First-principles data

PET-OMat-S (machine-learned potential) predicts that B₄CoFe₃ (Cm) (remark: doubtful: the cell and its end members may not have kept one structure) has a ΔE_mix vs. Cmcm FeB and Cmcm CoB of 14.87 meV atom⁻¹.